Relaxed structures from a DFT study of Ag on Zn's site next to Ga on Zn's site in ZnO (P63mc)

They can include metastable forms, forms that only their symmetry keeps from distorting, and reference structures, such as a clean host or a free molecule. Many lattices were held, and may come from another functional. Learned potentials proposed many of the starting structures, and made any amorphous part.

A supercell with the defect (1 Ag, 1 Ga, 70 O and 68 Zn atoms), relaxed in r2SCAN:
140
Lattice="0 11.2078 -5.2115 8.0885 -8.4059 -5.2115 -8.0885 -8.4059 -5.2115" pbc="T T T"
O -0.004 -9.345 -13.665
O 0.001 -3.738 -13.651
Zn -0.007 -7.467 -13.051
Zn -1.613 -4.681 -13.011
Zn 1.614 -4.675 -13.022
Zn -3.239 -1.88 -13.024
Zn 0.001 -1.869 -13.018
Zn 3.24 -1.883 -13.035
O -1.882 -10.441 -11.181
O 0.005 -13.074 -11.055
O 1.898 -10.353 -11.115
O 0.01 -7.231 -11.145
O 3.245 -1.866 -11.067
O -4.86 0.94 -11.057
O 4.852 0.949 -11.086
O 3.248 -7.571 -11.021
O -3.241 -7.471 -11.042
O -1.638 -4.636 -11.039
O 1.66 -4.648 -11.049
O -3.242 -1.867 -11.043
O 0.009 -1.876 -11.043
O -1.643 0.908 -10.997
O 1.663 0.91 -11.017
Zn 0.009 1.866 -10.499
Zn -0.001 -14.943 -10.415
Zn -1.642 -12.181 -10.414
Zn 1.621 -12.168 -10.421
Zn -1.626 -6.527 -10.418
Zn 1.613 -6.513 -10.41
Zn 0.01 -3.755 -10.434
Zn -3.248 -3.728 -10.406
Zn 3.258 -3.715 -10.408
Zn -1.613 -0.955 -10.409
Zn 1.627 -0.952 -10.407
Zn -4.854 -0.926 -10.439
Zn 4.85 -0.919 -10.446
Zn -6.478 1.871 -10.437
Zn -3.243 1.865 -10.414
Zn 3.248 1.857 -10.382
Zn 6.471 1.871 -10.434
Ag -0.112 -9.362 -10.332
O 3.247 -9.343 -8.559
O 4.85 -6.552 -8.459
O 6.471 -3.766 -8.495
O -6.479 -3.74 -8.456
O -4.847 -0.924 -8.455
O 4.838 -0.914 -8.485
O -6.456 1.872 -8.464
O 0.007 1.865 -8.487
O 6.456 1.874 -8.472
O -4.856 4.664 -8.456
O -1.62 -12.156 -8.436
O 1.627 -12.149 -8.449
O -3.238 -9.345 -8.438
O -4.851 -6.542 -8.445
O -1.619 -6.525 -8.435
O 1.633 -6.533 -8.441
O -3.244 -3.725 -8.419
O 0.01 -3.745 -8.45
O 3.253 -3.73 -8.437
O -1.614 -0.948 -8.422
O 1.623 -0.943 -8.434
O -3.242 1.863 -8.425
O 3.241 1.87 -8.42
O -1.625 4.677 -8.44
O 1.633 4.674 -8.435
O 4.854 4.659 -8.436
O 0.014 -9.333 -8.07
Zn -6.478 -1.867 -7.851
Zn 6.451 -1.884 -7.869
Zn 0.006 3.726 -7.857
Zn -4.857 -10.274 -7.824
Zn -1.641 -10.296 -7.783
Zn 1.636 -10.307 -7.783
Zn 4.878 -10.281 -7.828
Zn -3.228 -7.478 -7.821
Zn 3.237 -7.459 -7.809
Zn 0 -7.429 -7.777
Zn -4.868 -4.676 -7.82
Zn -1.613 -4.66 -7.822
Zn 1.634 -4.657 -7.814
Zn 4.868 -4.672 -7.807
Zn -3.24 -1.86 -7.835
Zn 0.014 -1.882 -7.82
Zn 3.254 -1.86 -7.8
Zn -4.865 0.937 -7.843
Zn -1.599 0.94 -7.849
Zn 1.61 0.933 -7.831
Zn 4.863 0.931 -7.804
Zn -3.24 3.739 -7.83
Zn 3.239 3.735 -7.791
Zn -1.619 6.542 -7.827
Zn 1.623 6.54 -7.819
O 3.232 -7.504 -5.853
O -1.614 0.941 -5.861
O -3.245 3.718 -5.852
O 0 3.736 -5.874
O -1.624 6.54 -5.852
O -6.48 -7.47 -5.848
O -3.23 -7.48 -5.837
O 6.477 -7.471 -5.848
O 0.003 -7.43 -5.785
O -4.841 -4.695 -5.844
O 1.624 -4.671 -5.839
O 4.826 -4.734 -5.841
O -1.624 -4.647 -5.841
O -0.015 -1.878 -5.842
O 3.184 -1.87 -5.832
O -3.262 -1.81 -5.804
O 1.608 0.937 -5.848
O 3.23 3.736 -5.82
O 1.615 6.541 -5.84
O -0.005 9.336 -5.846
Zn -4.853 -6.559 -5.221
Zn 4.847 -6.576 -5.197
Zn -1.628 -6.522 -5.209
Zn 1.639 -6.532 -5.2
Zn -3.246 -3.751 -5.224
Zn 0.013 -3.745 -5.212
Zn 3.251 -3.734 -5.217
Ga -4.825 -0.944 -5.226
Zn -1.577 -0.907 -5.211
Zn 1.597 -0.927 -5.212
Zn 4.827 -0.939 -5.207
Zn -3.21 1.876 -5.215
Zn 0.003 1.884 -5.223
Zn 3.23 1.863 -5.213
Zn -1.617 4.663 -5.249
Zn 1.605 4.67 -5.224
Zn -0.006 7.469 -5.22
O -3.241 -3.729 -3.251
O 0.001 -3.735 -3.236
O 3.24 -3.737 -3.234
O -1.615 -0.925 -3.243
O 1.61 -0.931 -3.234
O 0 1.87 -3.247
Zn 0.003 -1.871 -2.61
Zn -1.61 0.946 -2.607
Zn 1.614 0.938 -2.614
Zn -0.008 3.74 -2.611
